First-principles data

| Crystal | Symmetry | System | Theory | Result |
|---|---|---|---|---|
| WIr3Co2 | - | thin (110)-oriented layer, about 8 Å thick (on the ordered crystal's own axes), with Cu for the outermost Co | PBEsol | mean distance to the nearest neighbour 2.535 Å; height between the outermost atoms 6.537 Å; distance from a replaced site to the nearest atom of the rest of the film 2.480 Å |
| Ti4IrAu | P4/mmm | Pt substituting for Ir, 1 in 4 | r2SCAN+rVV10 | substitution energy 0.17 eV |